DFT results

Compound; Space group; Theory; Volume [Å³/atom]
KLaRe2O6; Pmma; DFT (r2SCAN); 13